DFT results

Within DFT (r2SCAN), MoAsF [R3m] (+2.25% uniaxial strain along [1-100]) (remark: doubtful) is found to have a CBM effective mass of 0.94 m₀.
Within DFT-PBEsol, Al6MoO12 [R-3] (+1.12% shear strain between [11-20] and [1-100]) (remark: doubtful) is found to have a CBM effective mass of 6.12 m₀.
Pb3F5Br [Cmc2_1] (at 4.5 GPa) was studied in DFT (r2SCAN) (remark: doubtful), where its CBM effective mass equals 0.95 m₀.
Within GLLB-SC, cubic perovskite potassium lead tribromide is found to have a CBM effective mass of 0.25 m₀.
Y2PF3 [Cmmm] (at 2 GPa) was studied in DFT (r2SCAN), where its CBM effective mass equals 0.89 m₀.
A two-dimensional crystal of ordered WS0.5Se1.5 (+2% uniaxial strain in its plane, at right angles to a shortest lattice vector) was studied in GFN1-xTB (tight binding), where its CBM effective mass equals 0.44 m₀.
Pb7Bi4Se13 [C2/m] (-1% uniaxial strain along [100]) was studied in r2SCAN+rVV10, where its CBM effective mass equals 0.16 m₀.
ordered In1.5Al0.5BP3 [Cm] was studied in PBE+D3(BJ) (remark: doubtful), where its CBM effective mass equals 0.35 m₀.
Within DFT-PBEsol, Cs3TaNb2O9 [P4mm] is found to have a CBM effective mass of 0.47 m₀.
Within rev-vdW-DF2, Sn3SeO6 [P-1] (+0.8% biaxial strain in the (001) plane) is found to have a CBM effective mass of 0.65 m₀.
Within DFT (r2SCAN), NaCl-type barium sulphide (+1.5% biaxial strain in the (001) plane, other dimensions held) (remark: doubtful) is found to have a CBM effective mass of 0.44 m₀.
PtP2SnSe6 [C2] (+1% uniaxial strain along [001]) was studied in rev-vdW-DF2, where its CBM effective mass equals 0.53 m₀.